Simulation summary

Formula & Space group & System & measured & Method & Result \\
\hline
K2S5Sn2 & No. 15 & - & density 3.35 g/cm³ (monoclinic, X-ray) & r2SCAN+rVV10 & G 16.8 GPa; E 42.7 GPa; Poisson coefficient 0.27; volumetric mass density 3.36 g/cm³; hydrostatic bulk modulus 29.6 GPa; elastic anisotropy (universal index) 0.61 \\
CaRh2Zn3 & No. 191 & - & - & DFT-r2SCAN & plasma frequency 3.10 eV; √⟨v_F²⟩ 4.28 ×10⁵ m/s; interconnect figure of merit ρλ 23.8 ×10⁻¹⁶ Ω m²; minimum plasma frequency 2.65 eV; largest intraband plasma frequency 3.86 eV; figure of merit ρλ along the optimal transport axis 18.3 ×10⁻¹⁶ Ω m² \\
BaGe2IrRu & No. 119 & - & - & DFT-r2SCAN & minimum Ir–Ge interatomic distance 2.44 Å; minimum Ru–Ge interatomic distance 2.44 Å; minimum Ba–Ge interatomic distance 3.48 Å \\
IrLa3Sn2 & No. 62 & 119Sn Mössbauer spectrum & - & DFT-r2SCAN & average isomer shift relative to CaSnO3 or SnO2 1.86 mm/s \\